DFT results

am-InGaZnO4, O atom (neighbours In at 2.11 Å (which has 5 O), In at 2.12 Å (5 O), In at 2.13 Å (5 O); 2.81 Å from the defect) at an O vacancy (charge 0; the missing O was bonded to 1 In, 1 Ga and 1 Zn; nearest metals Ga at 1.7 Å, Zn at 1.8 Å, In at 2.4 Å, Zn at 3.2 Å and In at 3.4 Å), 1 eV broadening, energy scale calibrated to ZnO's measured peak by r2SCAN with a full core hole (remark: not checked against measurements; a learned potential made the glass) => O K-edge XANES peak height (absolute cross section, peak 1 of 4) 1.30 Mb, σ_peak (O K-edge, 2nd of 4 peaks) 0.53 Mb, O K-edge XAS peak height (absolute cross section, 3rd of 4 peaks) 0.56 Mb, cross section at the 4th of 4 maxima in the O K-edge XANES 0.49 Mb
monoclinic hafnium(IV) oxide, Y_{Hf}, charge -1, no free-carrier scattering, 1e20 defects/cm³, averaged over directions by r2SCAN + T-matrix and Boltzmann transport (remark: this method missed its lab check on dopants that give free carriers; the defect's scattering is probably a little low; the host's anharmonic force constants fit less well than usual) => κ_L reduction at 300 K 6.4 %, 300 K thermal resistivity rise due to defects 5.2 m K/kW
BCl2 adsorbed on W(110) by rev-vdW-DF2 (remark: this method missed its lab check; some starts fell apart, so it may be short-lived) => ΔE_form with HCl, BH3 and H2 gases as the energy reference -3.43 eV
α-AlF3 (11-20), reaction AlH* + F* + H2(g) → AlH2* + HF(g) at a top Al atom (originally bonded to 5 F), 1.39 nm² cell by RPBE//r2SCAN+rVV10 (remark: not checked against measurements) => ΔE of ligand uptake 1.86 eV
alpha-trisilicon tetranitride, Gd_{Si}, on the 6c site with 4 N neighbours at a mean 1.74 Å, in the growth that favours it most, with chemical potentials relative to the elements of -3.14 eV for Gd and -1.6 eV for Si by r2SCAN with HSE06 band edges (remark: not converged with the cell's size; the guest's 4f shell is frozen; not checked against measurements) => formation energy in the +1 charge state with the Fermi level at the valence band maximum 3.03 eV, formation energy in the -1 charge state with the Fermi level at the valence band maximum 6.65 eV, formation energy ΔE_f with the Fermi level at the center of the bandgap 3.58 eV
8-formula-unit rutile TiO2 cell containing 1 Be in place of Ti and 1 more in interstitial positions, lowest arrangement found, stress-free, space group P1, the ideal rutile cell's axes a ≤ b by r2SCAN+rVV10 (remark: this method missed its lab check; the rutile cell is partly reconstructed; the cell is polar, so this may be a frozen ferroelectric's response; undoped rutile TiO2 comes out much too soft) => polar soft-mode frequency ω_SM along a 45 1/cm, soft-mode frequency along the b axis 45 1/cm, soft-mode frequency (E ∥ c) 229 1/cm, relative contribution of the soft mode to the lattice dielectric constant along a 0.55, soft-mode fraction of the ionic dielectric constant along b 0.39, fraction of the c-axis ionic permittivity due to the soft mode 0.26
bond scission in Mo(NH3)Cl3* to give MoCl3* and NH3* on a β-Mo2N(001) slab terminated by Mo and N atoms by RPBE//rev-vdW-DF2 (remark: the barrier may be far too high, as the path may not begin at the reactant's lowest pose) => barrier height from the adsorbed reactant to the transition state 0.91 eV
dimerized Si(100)-(2×1) surface saturated with one H atom per dimer atom, reaction [C4H9O3P]H* + Ru(EtCp)2 → [C4H9O3P]Ru(EtCp)* + EtCpH (Ru(EtCp)2 = bis(ethylcyclopentadienyl)ruthenium) at a full inhibitor layer of butylphosphonic acid (bound by BuPO3H2 + H* → PC4H10O3* + H2; 5.1 per nm²), 1.18 nm² cell, gas at 10 Pa by transition-state theory on HSE06-D3(BJ)//r2SCAN+rVV10 (remark: not checked against measurements; from a constrained structure, not a true saddle; the final products' energy is unknown; with estimated vibrations) => log10 of the net rate per site in s⁻¹ at 150 °C, ignoring competing reactions -82.9, log10 of the net rate per site in s⁻¹ at 250 °C, ignoring competing reactions -67.7, log10 of the net rate per site in s⁻¹ at 350 °C, ignoring competing reactions -57.3